{"formula": "iridium gallium sulfide IrGaS", "sg": "Pmn21", "xc": "GAM", "remark": "without LO-TO splitting", "highest optical phonon frequency at Γ [cm⁻¹]": 391}
{"formula": "ordered MgS0.5Se0.5", "sg": "P-4m2", "xc": "PBEsol", "remark": "without LO-TO splitting", "highest optical phonon frequency at Γ [cm⁻¹]": 326}
{"formula": "intermetallic ZrTiZn", "sg": "I4mm", "case": "using the ZrTiAg cell parameters", "xc": "PBEsol", "remark": "without LO-TO splitting", "highest optical phonon frequency at Γ [cm⁻¹]": 217}
{"formula": "Ba3Ca3Bi2SbH3", "sg": "R32", "case": "at 4 GPa", "xc": "MACE-MPA-0 (machine-learned potential)", "remark": "without LO-TO splitting", "highest optical phonon frequency at Γ [cm⁻¹]": 906}
{"formula": "calcium zinc oxide Ca2ZnO3", "sg": "Immm", "case": "using the Sr2ZnO3 cell parameters", "xc": "LDA", "remark": "without LO-TO splitting", "highest optical phonon frequency at Γ [cm⁻¹]": 568}
{"formula": "LuScIn4S8", "sg": "C2/m", "xc": "r²SCAN", "remark": "without LO-TO splitting", "highest optical phonon frequency at Γ [cm⁻¹]": 298}
{"formula": "1T-tantalum diselenide", "case": "-0.8% uniaxial strain parallel to [11-20]", "xc": "r2SCAN+D3(BJ)", "remark": "without LO-TO splitting", "highest optical phonon frequency at Γ [cm⁻¹]": 270}
{"formula": "ordered Mg0.5Zn0.5SiSb1.5P0.5", "sg": "P1", "case": "uniaxial [001] strain of +1.6%, laterally clamped", "xc": "PBEsol", "remark": "without LO-TO splitting", "highest optical phonon frequency at Γ [cm⁻¹]": 415}
{"formula": "Au2HgSiSSe3", "sg": "Cm", "xc": "PBEsol", "remark": "doubtful: it relaxed to a cell whose proportions differ from the given one's by over 8%; without LO-TO splitting", "highest optical phonon frequency at Γ [cm⁻¹]": 488}
{"formula": "Ti3Pd5", "sg": "P4/mmm", "case": "+3% biaxial strain in the (001) plane", "xc": "PBEsol", "remark": "without LO-TO splitting", "highest optical phonon frequency at Γ [cm⁻¹]": 262}
{"formula": "intermetallic Nb2Ga", "sg": "I4/mmm", "xc": "r²SCAN", "remark": "without LO-TO splitting", "highest optical phonon frequency at Γ [cm⁻¹]": 207}
{"formula": "W2MoGeC4", "sg": "P3m1", "xc": "PET-OMat-S (machine-learned potential)", "remark": "without LO-TO splitting", "highest optical phonon frequency at Γ [cm⁻¹]": 698}
{"formula": "intermetallic Mg2Zn3Al", "sg": "R-3m", "case": "-0.8% (0001) biaxial strain", "xc": "r²SCAN", "remark": "without LO-TO splitting", "highest optical phonon frequency at Γ [cm⁻¹]": 352}
{"formula": "intermetallic HfNiPb", "sg": "F-43m", "xc": "PBEsol", "remark": "without LO-TO splitting", "highest optical phonon frequency at Γ [cm⁻¹]": 217}
{"formula": "intermetallic FeRh2In", "sg": "P4/mmm", "case": "uniaxial [100] strain of -4.5%, laterally clamped", "xc": "PBEsol", "remark": "without LO-TO splitting", "highest optical phonon frequency at Γ [cm⁻¹]": 250}
{"formula": "YNbO4", "sg": "P2/c", "case": "+1.2% uniaxial strain along [100]", "observed": "unstrained YNbO4 (M fergusonite (monoclinic), C2/c): highest zone-centre phonon 832 cm⁻¹ (Raman-active modes only, Raman spectroscopy)", "xc": "PBEsol", "remark": "without LO-TO splitting", "highest optical phonon frequency at Γ [cm⁻¹]": 788}